DFT results

- TiSnPtS₄Se₂ [No. 8]: MS-PBEl (remark: doubtful) harmonic mean of the directional hole effective masses 0.550 m_e
- La₂SbTe₃ [No. 129], (100)-oriented surface, d_slab = 4.4 Å: DFT (PBEsol) specific surface energy 0.63 J/m^2
- Mg2CdSe3 [Cc]: DFT (PBEsol) E_f -1.00 eV atom⁻¹
- In₂AlAsSb₂ [No. 119], Alᵢ⁰, vs. pure elements, 30 atoms/cell: hybrid DFT (HSE06) (remark: doubtful: it includes the strain energy of another functional's geometry) defect formation energy 2.47 eV
- Mg2BrI3 [Pm]: HSE06+D3(BJ) calculated max. energy gap near E_F 4.511 eV, calculated E_gap (HOMO-LUMO) 4.511 eV
- BiNbO₄ [No. 15], (010)-oriented surface, d_slab = 5.6 Å: MS1 ionization energy 7.73 eV
- AgH₃NBr [No. 11], Pb_Ag, 1 out of 8: DFT (LDA) (remark: doubtful: it includes the strain energy of another functional's geometry) substitution energy E_sub 0.53 eV
- Ta₂Ni₃Zn [No. 194]: SevenNet-0 (machine-learned potential) Hill shear modulus 29.52 GPa, isotropic Young's modulus in the Voigt–Reuss–Hill (VRH) scheme 84.01 GPa, C11 256.0 GPa, C12 164.7 GPa, C13 132.7 GPa, C33 267.2 GPa